{"formula": "monoclinic In2SiGeO7", "sg": "Cm, #8", "xc": "PBEsol+D3(BJ)", "remark": "doubtful: it includes the strain energy of another functional's geometry", "ΔH_mix relative to In2Si2O7 (C2/m) and In2Ge2O7 (C2/m) [meV atom⁻¹]": 1.475}